Computed values

rev-vdW-DF2 gives adsorbed SiBrCH3 on Si-terminated tetragonal MoSi2(112) (remark: this method missed its lab check) a formation energy (against CH4(g), SiH4(g), HBr(g) and H2(g)) of -1.42 eV.